Computed values

Crystal & Theory & Remark & D-band centre of top-layer Cu relative to the Fermi level [eV] & D-band centre of top-layer Ir relative to the Fermi level [eV] \\
\hline
Ir/Cu(100) surface alloy with 0.25 ML Ir in the top layer & r2SCAN+rVV10 & the added element's arrangement is assumed & -2.37 & -1.64 \\